Formula & Symmetry & Theory & Shifted charge neutrality level (CNL) relative to the CBM [eV] \\
\hline
ordered In$_{0.5}$Ga$_{0.5}$N & I-42d, No. 122 & derived from HSE06 and from an estimate of the branch point (r2SCAN) & 0.36 \\
Be$_2$Ge$_2$SbP$_3$ & C2, No. 5 & derived from HSE06 and from an estimate of the branch point (r2SCAN) & -0.987 \\
3C-gallium monophosphide & - & derived from HSE06 and from an estimate of the branch point (r2SCAN+rVV10) & -1.600 \\
ordered ZnSe$_{0.25}$S$_{0.75}$ & R3m, No. 160 & derived from HSE06 and from an estimate of the branch point (r2SCAN) & -1.265 \\